Computed values

With PBEsol+DMFT, we obtain for antiperovskite Co3PdN a highest long-lived on-site d-electron moment in the paramagnetic (PM) phase of 1.092 Bohr magnetons and a maximum short-time (τ = 0) d-shell moment of 1.702 Bohr magnetons.

With PBEsol+DMFT, we obtain for TiCo3 (space group I4/mmm, no. 139) a highest long-lived on-site d-electron moment in the paramagnetic (PM) phase of 0.431 Bohr magnetons, a maximum short-time (τ = 0) d-shell moment of 1.621 Bohr magnetons and a quasiparticle mass renormalization of 1.701.

Calculations on substitutional Mo on the Ga site (MoGa) (4-fold site) in alpha-Ga4GeO8 (space group C2/m, no. 12) (25% Mo) with PBEsol+DMFT yield a highest long-lived on-site d-electron moment in the paramagnetic (PM) phase of 0.920 Bohr magnetons and a maximum short-time (τ = 0) d-shell moment of 1.810 Bohr magnetons.

With PBEsol+DMFT, we obtain for Co3Al2Si (space group P4/mmm, no. 123) a highest long-lived on-site d-electron moment in the paramagnetic (PM) phase of 0.266 Bohr magnetons and a maximum short-time (τ = 0) d-shell moment of 1.326 Bohr magnetons.

Calculations on substitutional W on the Nb site (W_Nb) (site 1 of 2) in ZrNb2VN4 (space group Pmm2, no. 25) (1 in 8) with PBEsol+DMFT yield a highest long-lived on-site d-electron moment in the paramagnetic (PM) phase of 0.269 Bohr magnetons and a maximum short-time (τ = 0) d-shell moment of 1.731 Bohr magnetons.

Calculations on Cs2Fe4Sb3P (space group Amm2, no. 38) with PBEsol+DMFT yield a highest long-lived on-site d-electron moment in the paramagnetic (PM) phase of 0.915 Bohr magnetons, a maximum short-time (τ = 0) d-shell moment of 1.963 Bohr magnetons and a quasiparticle mass renormalization of 2.311.

Calculations on HfWRuC (space group P-6m2, no. 187) with PBEsol+DMFT yield a highest long-lived on-site d-electron moment in the paramagnetic (PM) phase of 0.117 Bohr magnetons and a maximum short-time (τ = 0) d-shell moment of 1.575 Bohr magnetons.

With PBEsol+DMFT, we obtain for Cr substituting for Al in Pt3Al (space group I4/mcm) (1 in 8) a highest long-lived on-site d-electron moment in the paramagnetic (PM) phase of 3.464 Bohr magnetons and a maximum short-time (τ = 0) d-shell moment of 3.708 Bohr magnetons.

With PBEsol+DMFT, we obtain for the (100) surface of KMnCl3 (space group P4/mbm) (3.4 Å film) (remark: not the ground state) a highest long-lived on-site d-electron moment in the paramagnetic (PM) phase of 4.862 Bohr magnetons and a maximum short-time (τ = 0) d-shell moment of 4.876 Bohr magnetons.

Calculations on Mn5Fe (space group Cmmm, no. 65) with PBEsol+DMFT yield a highest long-lived on-site d-electron moment in the paramagnetic (PM) phase of 0.740 Bohr magnetons, a maximum short-time (τ = 0) d-shell moment of 2.177 Bohr magnetons and a quasiparticle mass renormalization of 1.893.

With PBEsol+DMFT, we obtain for MoGe2 (space group P6222, no. 180) a highest long-lived on-site d-electron moment in the paramagnetic (PM) phase of 0.084 Bohr magnetons, a maximum short-time (τ = 0) d-shell moment of 1.727 Bohr magnetons and a quasiparticle mass renormalization of 1.075.

With PBEsol+DMFT, we obtain for B2 MoW (space group Pm-3m) a highest long-lived on-site d-electron moment in the paramagnetic (PM) phase of 0.000 Bohr magnetons and a maximum short-time (τ = 0) d-shell moment of 1.713 Bohr magnetons.

With PBEsol+DMFT, we obtain for substitutional Pd on the Bi site (PdBi) in Ba2BiTaO6 (space group R-3, no. 148) (1 in 4) a highest long-lived on-site d-electron moment in the paramagnetic (PM) phase of 1.509 Bohr magnetons and a maximum short-time (τ = 0) d-shell moment of 1.625 Bohr magnetons.

With PBEsol+DMFT, we obtain for substitutional W on the vanadium site (W_V) in TaVSi2As2 (space group P4mm, no. 99) (1 in 4) a highest long-lived on-site d-electron moment in the paramagnetic (PM) phase of 0.144 Bohr magnetons and a maximum short-time (τ = 0) d-shell moment of 1.797 Bohr magnetons.

Calculations on the (100) face of RhCu3 (space group I4/mmm, no. 139) (7.3 Å film) with PBEsol+DMFT yield a highest long-lived on-site d-electron moment in the paramagnetic (PM) phase of 0.268 Bohr magnetons, a maximum short-time (τ = 0) d-shell moment of 1.141 Bohr magnetons and a quasiparticle mass renormalization of 1.241.

With PBEsol+DMFT, we obtain for substitutional N on the O site (NO) (site 1 of 3) in melilite-type Sr2CuSi2O7 (3.57% N) (remark: doubtful: the run may have ended in a false, metastable or unconverged electronic or spin state) a highest long-lived on-site d-electron moment in the paramagnetic (PM) phase of 0.954 Bohr magnetons and a maximum short-time (τ = 0) d-shell moment of 0.982 Bohr magnetons.